At the DFT (r2SCAN) level, the (011) facet of lithium yttrium double tungstate in P2/c, monoclinic (O-terminated, with a half layer of Li$_2$O$_2$ and W beneath) shows a surface energy of 0.57 J/m2.
According to r2SCAN+U, the (001) facet of K$_2$FeP$_2$O$_7$ in P$\bar{4}$2$_1$m, tetragonal (terminated by 2 K, with 2 O beneath) has a surface energy of 0.44 J/m2.
At the DFT (r2SCAN) level, the (001) surface of PaP2 in P4/nmm (ending in P over Pa) shows a surface energy of 0.80 J/m2.
According to r2SCAN+rVV10, the (10$\bar{1}$) facet of zirconium tritelluride in P2$_1$/m, monoclinic (Te-terminated, with 2 Te beneath) has a surface energy of 0.33 J/m2.
According to DFT (r2SCAN), the (120) surface of AgTeO2(NO3) in Pbcn (ending in half a plane of Ag2O4 over O, O, Te, O, N, N, O, Te, O, O, Ag2O4 and O) has a surface energy of 0.24 J/m2.
According to r2SCAN+U, the (10$\bar{1}$) facet of Mn$_2$O(BO$_3$) in P2$_1$/c, monoclinic (terminated by O (out of Mn$_2$O$_3$B), with Mn$_2$O$_2$B (out of Mn$_2$O$_3$B) and O beneath) has a surface energy of 0.82 J/m2.
According to DFT (r2SCAN), the (101) facet of Ca$_2$Mg$_2$In$_2$N in I4$_1$/amd, tetragonal (Mg-terminated, with CaN, Mg and In beneath) has a surface energy of 0.74 J/m2.
At the DFT (r2SCAN) level, the (10$\bar{1}$0) facet of Sc$_6$FeGa$_2$ in P$\bar{6}$2m, hexagonal (Sc-terminated, with Ga beneath) shows a surface energy of 1.35 J/m2.